When Ag6AlIn5O12 (No. 162) is calculated with HSEsol (remark: doubtful: it includes the strain energy of another functional's geometry), the AgInO2–AgAlO2 mixing energy (P63/mmc endmembers as reference) is 23.41 meV atom⁻¹.